r2SCAN predicts that Ta8Al in I4/mmm (biaxially strained by +1% in the (001) plane) has a mean atomic volume of 18 Å³/atom. r2SCAN predicts that Li2ZrGeN2O2 in Pmm2 has a mean atomic volume of 10 Å³/atom.